Calculated properties

CaV4S8 (Cm) / r²SCAN (remark: the magnetic order is undecided) / magnetic moment per atom 0.5 Bohr magnetons per atom
barium dysprosium zinc oxide (Ba5Dy8Zn4O21) (I4/m, no. 87) / PBE0 (remark: 4f moments left out) / magnetic moment per atom 0.0 Bohr magnetons per atom